Computed values

| compound | symmetry | system | functional | remark | result |
|---|---|---|---|---|---|
| Ni3Cu4 | C2/m | (100) surface, 5.4 Å film | DFT (r2SCAN) | - | mean distance to the closest neighbouring atom 2.357 Å; vertical distance between the film's topmost and bottommost nuclei 4.468 Å; minimum distance between any two atoms 2.268 Å |
| (110)-oriented Ge2SnTe4 surface | C2/m, No. 12 | 3.9 Å film | DFT (r2SCAN) | - | mean distance to the closest neighbouring atom 2.768 Å; vertical distance between the film's topmost and bottommost nuclei 2.656 Å; minimum distance between any two atoms 2.716 Å |
| InAl3Sb4 | R3m | (11-20) surface, 4.4 Å film | hybrid DFT (HSE06) | - | mean distance to the closest neighbouring atom 2.640 Å; vertical distance between the film's topmost and bottommost nuclei 3.098 Å; minimum distance between any two atoms 2.611 Å |
| (010)-oriented Ga2In2STe5 surface | Cm, No. 8 | 4.2 Å film | hybrid DFT (HSE06) | - | mean distance to the closest neighbouring atom 2.563 Å; vertical distance between the film's topmost and bottommost nuclei 4.046 Å; minimum distance between any two atoms 2.438 Å |
| intermetallic Ti2Al | - | (010) thin film, about 9 Å thick, with Ga for the outermost Al | DFT-PBEsol | - | mean distance to the closest neighbouring atom 2.729 Å; distance between the outermost atomic planes 6.724 Å; distance from a substituent to the closest unsubstituted atom of the slab 2.712 Å |
| (110)-oriented intermetallic CrIr5 surface | Amm2, No. 38 | 5.7 Å film | DFT-PBEsol | doubtful | mean distance to the closest neighbouring atom 2.543 Å; vertical distance between the film's topmost and bottommost nuclei 4.364 Å; minimum distance between any two atoms 2.466 Å |
| nickel niobium oxide (NiNbO4) | I41md, No. 109 | (100) surface plane, 9.8 Å film | DFT-PBEsol | - | mean distance to the closest neighbouring atom 1.883 Å; vertical distance between the film's topmost and bottommost nuclei 9.028 Å; minimum distance between any two atoms 1.830 Å |
| MnCo2Al3 | P4/mmm | (110) surface, 4.0 Å film | DFT-PBEsol | - | mean distance to the closest neighbouring atom 2.452 Å; vertical distance between the film's topmost and bottommost nuclei 2.317 Å; minimum distance between any two atoms 2.413 Å |